DFT results

With LAK on r2SCAN geometries, we obtain for a Ga atom (bonded to 4 O at 1.81 to 1.92 Å) (the lower in coupling of 2 such) in amorphous Ga-Zn oxide (Ga:Zn = 1:2) (defect-free, quenched sample 1) (remark: such values missed their lab check; a learned potential made the glass; the sign means little, as η is near 1) a C_Q(⁷¹Ga) of -25.3 MHz. With HSE06-D3(BJ)//r2SCAN+rVV10, we obtain for the reaction SiH2Cl2(g) → SiH2Cl* + Cl* (dissociative adsorption; the two halves go to the two atoms of one dimer) at whichever two nearby dimer atoms give the lowest path (bare Si and bare Si) on clean Si(001)-2×1 with −1.5% in-plane biaxial strain (A = 2.29 nm² per surface cell) (remark: not checked against measurements) a pre-reaction adsorption energy, negative when bound of -0.60 eV and an energy of the product relative to the separated reactants of -2.48 eV. Calculations on the reaction Al* + 3 F* + 2 H(Me2amd)(g) → Al vacancy + AlF(Me2amd)2(g) + 2 HF(g) (Me2amd = N,N'-dimethylacetamidinate) at a top Al atom (originally bonded to 2 O and 2 F) on amorphous Al2O3 with 7.2 F per nm² (1.11 nm² cell) with HSE06-D3(BJ)//r2SCAN+rVV10 (remark: r2SCAN+rVV10 missed its lab check on which materials etch; one patch of a glass that a learned potential made; the surface is metastable, as it has a lower form) yield a ΔE_rxn per atom removed (overall reaction) of 3.28 eV. Calculations on Co(CO)3(NO) adsorbed on the bare (111) facet of Rh (molecularly adsorbed at 1.01 per nm²) with vdW-DF2 (remark: the same calculation in r2SCAN+rVV10 missed its lab check; at best metastable, as a reacted form is lower in r2SCAN+rVV10) yield a binding energy to the surface (negative if bound) of -1.90 eV. With B2GP-PLYP-D3(BJ)//ωB97X-D3(BJ), we obtain for the gas-phase dissociative electron attachment e⁻ + n-C3F7OCF=CF2 → CF2OCFCF2 + C2F5⁻ (parent molecule: perfluoro(propyl vinyl ether)) (remark: not checked against measurements) a thermochemical threshold E_th(0 K) of 1.95 eV. Calculations on Ru interstitial in a-LaAlO3 (ground-state site in each structural model, averaged over models) with PBEsol on r2SCAN geometries (remark: not checked against measurements; a learned potential made the glass) yield a (+4/+3) CTL above the VBM of 1.04 eV, a (+3/+2) CTL above the VBM of 1.31 eV, a (+2/+1) CTL above the VBM of 1.72 eV, a (+1/0) CTL above the VBM of 2.23 eV and a (0/-1) CTL above the VBM of 2.91 eV. Calculations on elemental tantalum [No. 229] (uniaxial deformation normal to the (110) planes, Poisson effect suppressed) with r²SCAN (remark: past the first instability in r2SCAN) yield an E_strain at tensile strain ε = 9% of 114.2 meV atom⁻¹, an E_strain at tensile strain ε = 12% of 190.2 meV atom⁻¹, an E_strain at tensile strain ε = 15% of 278.6 meV atom⁻¹, an E_strain at tensile strain ε = 18% of 377.3 meV atom⁻¹, an E_strain at tensile strain ε = 21% of 484.5 meV atom⁻¹ and an E_strain at tensile strain ε = 24% of 598.6 meV atom⁻¹. With r²SCAN, we obtain for an In atom (with a share of the trapped electrons; neighbours O at 2.11, 2.12 and 2.18 Å; nearest metal In at 2.67 Å; 2.66 Å from the defect) at interstitial H (charge -1; as a hydroxyl; nearest metals Ga at 2.6 Å, In at 2.7 Å, In at 2.7 Å, In at 2.9 Å and Zn at 3.0 Å) in a-InGaZnO4 (low density, 5.24 g/cc) (remark: such values missed their lab check, which had only other elements; a learned potential made the glass; metals trap two of the electrons, and in HSE06 such forms are almost never as stable as charge +1; includes a lasting rearrangement of the glass) a C_Q(¹¹⁵In) of -374 MHz and an EFG asymmetry parameter η of 0.63. Calculations on the reaction In(CH3)3(g) + NH2* → NH(In(CH3)2)* + CH4(g) (exchange with a surface group; the two bonds swap partners) at a surface Al atom on otherwise adsorbate-free AlN(10-10) surface (neighbouring N capped by H, 1.23 nm² simulation cell) with HSE06-D3(BJ)//r2SCAN+rVV10 (remark: not checked against measurements; the reference surface relaxed to a lower form; the surface rearranged as it relaxed) yield a forward reaction barrier from the adsorbed state of 1.86 eV and a transition-state energy relative to the separated reactants of -0.77 eV. Calculations on the yttrium–barium neutral-atom pair in isolation (lowest-energy state found, with respect to the isolated atoms) with scalar-relativistic r2SCAN (remark: not checked against measurements) yield an interaction energy ΔE_int at 0.8 Å of 630.6 eV, an interaction energy ΔE_int at 0.9 Å of 407.1 eV, an interaction energy ΔE_int at 1 Å of 273.6 eV, an interaction energy ΔE_int at 1.1 Å of 187.8 eV, an interaction energy ΔE_int at 1.2 Å of 130.3 eV and an interaction energy ΔE_int at 1.3 Å of 90.66 eV. With transition-state theory on HSE06-D3(BJ)//r2SCAN+rVV10, we obtain for the reaction N-H* + Hf(NEtMe)4 → N-Hf(NEtMe)3* + HNEtMe (Hf(NEtMe)4 = tetrakis(ethylmethylamido)hafnium) at a full inhibitor layer of acetylacetone (enol) (bound by Hacac + NH2* → C5H7O2* + NH3; 3.4 per nm²) on a-Si3N4 surface bearing 4.3 NH2 groups and 4.3 NH groups per nm² (in-plane cell area 1.16 nm², pressure of the gas 10 Pa) (remark: not checked against measurements; from a constrained structure, not a true saddle; its edge-sharing tetrahedra may be unusually reactive; one patch of a glass that a learned potential made; the final products' energy is unknown; the slab has a lower form; with estimated vibrations) a lg(r_net / s⁻¹) per site, competing pathways excluded, T = 150 °C of -90.5, a lg(r_net / s⁻¹) per site, competing pathways excluded, T = 250 °C of -74.1 and a lg(r_net / s⁻¹) per site, competing pathways excluded, T = 350 °C of -63.0. With a collision-limit estimate on ωB97M(2)//PBE0-D3(BJ) with Lindemann falloff, we obtain for the gas-phase reaction Al(CH3CH(CH2)CH3)2Br → Al(CH3CH(CH2)CH3)2 + Br (remark: not checked against measurements) a log10(k_max / s⁻¹) at 300 °C in 100 Pa N2, with k_max an upper bound on the rate constant of -24.3. Calculations on the reaction O-H* + RuCpEt(CO)2 → O-Ru(C5H5)(CO)2* + C2H6 (RuCpEt(CO)2 = dicarbonyl(cyclopentadienyl)(ethyl)ruthenium) on hydroxylated m-ZrO2(-111), bridging OH coverage 4.5 nm⁻² (A = 1.33 nm² per cell) with optB88-vdW//r2SCAN+rVV10 (remark: r2SCAN+rVV10 missed its lab check on barriers; the saddle may be that of another motion) yield a transition-state energy relative to the adsorbed state of 1.62 eV and a transition-state energy relative to the separated reactants of 0.68 eV. With ωB97X-D3(BJ), we obtain for the transition state of the gas-phase silylation TiF4 + Si2H6 → Ti(SiH3)F3 + SiH3F (singlet path) a breaking Ti–F bond length of 2.06 Å, a Mayer bond order (MBO) of the Ti–F bond being broken of 0.33, a silicon–silicon separation in the breaking bond of 2.59 Å, a breaking Si···Si Mayer bond order of 0.52, a Ti···Si separation in the nascent bond of 2.69 Å and a Mayer bond order (MBO) of the Ti–Si bond being formed of 0.56. Calculations on the gas-phase dissociative ionization e⁻ + PhEt → Ph + C2H5⁺ + 2 e⁻ (parent molecule: ethylbenzene) with r2SCAN-D4//ωB97X-D3(BJ) yield a thermochemical threshold E_th(0 K) of 12.21 eV. With DD-PBE0, we obtain for N on O's site in amorphous In-Ga oxide (In:Ga = 3:1) (at an O site originally bonded to Ga at 1.97 Å, In at 2.12 Å, In at 2.19 Å, In at 2.32 Å) (remark: a learned potential made the glass; not checked against measurements, and a related check on crystals missed; one site in one model) a reaction energy for filling the oxygen vacancy with ½N2 (charge state +2 → -1, Fermi level at the CBM, negative if favorable) of 1.42 eV.